Computed values

crystal & case & theory & remark & decadic logarithm of the rate coefficient in s⁻¹ for reaction out of the adsorbed state at 400 °C \\
\hline
amorphous SiO2 with 4.1 OH/nm² & reaction O-H* + MoCl5 → O-MoCl4* + HCl at a full inhibitor layer of butylphosphonic acid (bound by BuPO3H2 + OH* → PC4H10O3* + H2O; 3.4 per nm²), less one molecule per cell,, lateral cell area 1.45 nm², under 10 Pa of gas & transition-state theory on optB88-vdW//r2SCAN+rVV10 & not checked against measurements; from a constrained structure, not a true saddle; one patch of a glass that a learned potential made; the slab has a lower form; with estimated vibrations & -1.4 \\